DFT results

With rev-vdW-DF2, we obtain for a neutral zirconium-on-germanium antisite (site 1 of 2) in Ge2 Hf1 O8 Zr1 in No. 82 (24 atoms per supercell, pure elements as reference) (remark: doubtful: it includes the strain energy of another functional's geometry) a formation energy E_f of -4.81 eV.